First-principles data

Compound & Space group & Functional & CBM effective mass [m_0] \\
\hline
CmCoH₆ & R3̄m & r2SCAN meta-GGA & 0.55 \\
Li₄Ti₃S₈ & R3̄m & r2SCAN meta-GGA & 0.67 \\
MgCrP₂O₇ & P1̄ & r2SCAN+U & 3.80 \\
ZrSn₂Cl₈ & C2/m & r2SCAN+rVV10 & 1.20 \\